{"formula": "Cs₅H₄F", "sg": "R-3m", "xc": "r²SCAN", "theoretical smallest valence-to-conduction band gap at the same k-point [eV]": 2.937}
{"formula": "GeSn₄C", "sg": "Cm", "xc": "HSE", "bulk elastic modulus [GPa]": 64}
{"formula": "CrB-type ScSi", "sg": "Cmcm", "case": "at 2.5 GPa", "xc": "PET-OMat-S (machine-learned potential)", "remark": "without LO-TO splitting", "top zone-centre optical mode [cm^-1]": 395}
{"formula": "CaYZn₂Ga₄", "sg": "Amm2", "xc": "HSE", "remark": "doubtful: it includes the strain energy of another functional's geometry", "formation energy per atom [eV atom⁻¹]": -0.4}
{"formula": "TiV₅C₄N₂", "sg": "C2", "xc": "r²SCAN", "formation energy per atom [eV atom⁻¹]": -0.9}
{"formula": "TaNb2N3", "sg": "P4/mmm", "xc": "r²SCAN", "calculated density [g/cc]": 8.898, "mean distance to the closest neighbouring atom [Å]": 2.098, "average distance from Nb to its 4 nearest neighbors [Å]": 2.132, "average distance from Ta to its 4 nearest neighbors [Å]": 2.098}
{"formula": "lanthanum fluorosulfide", "sg": "P-6m2", "xc": "AM05", "total-energy difference E − E_P4/nmm [meV atom⁻¹]": 82.96}
{"formula": "IrPdO4", "sg": "Cmmm", "case": "+0.75% biaxial strain in the (001) plane", "xc": "GGA-PBEsol", "theoretical E_gap [eV]": 0.0}
{"formula": "cubic double perovskite strontium aluminum niobate", "case": "uniaxial [110] strain of +0.8%", "xc": "r²SCAN+D3(BJ)-ATM", "frequency of the lowest Γ-point optical mode (negative values denote imaginary frequencies) [cm^-1]": 28.02, "⟨ε∞⟩": 4.238, "zero-frequency electronic refractive index (directional average)": 2.058}
{"formula": "NbNiSi", "sg": "Imma", "xc": "GGA-PBEsol", "formation energy per atom [eV atom⁻¹]": -0.7}
{"formula": "TiVMo₂N₂", "sg": "Imm2", "xc": "HSE", "electronic DOS in a window of about ±0.2 eV centered on the Fermi energy [states/eV per atom]": 0.400}
{"formula": "alpha-potassium hydrogen difluoride", "sg": "I4/mcm", "xc": "GGA-PBEsol", "frequency of the lowest Γ-point optical mode (negative values denote imaginary frequencies) [cm^-1]": 102.8, "⟨ε∞⟩": 1.940, "zero-frequency electronic refractive index (directional average)": 1.393, "refractive index difference ne − no": -0.023, "measured": "refractive index = 1.352 (at 589 nm, middle principal value)"}
{"formula": "Pt₂AuLi₃", "sg": "P4/mmm", "case": "at p = 3 GPa", "xc": "HSE", "electronic DOS in a window of about ±0.2 eV centered on the Fermi energy [states/eV per atom]": 0.197}
{"formula": "Ba₄Ge₃O₁₀", "sg": "I4/mmm", "case": "uniaxial [110] strain of +1.5%", "xc": "HSE", "theoretical smallest valence-to-conduction band gap at the same k-point [eV]": 2.168, "E(ε) − E(0) [meV atom⁻¹]": 2.291, "uniaxial normal stress (compression negative) [GPa]": 3.696}
{"formula": "ZnIn2TiO6", "sg": "R3", "case": "-4.5% uniaxial strain along [0001]", "xc": "GGA-PBEsol", "ε(0)": 21}
{"formula": "YZrNb2Ge2", "sg": "P4mm", "xc": "optB86b-vdW", "formation energy per atom [eV atom⁻¹]": -0.7}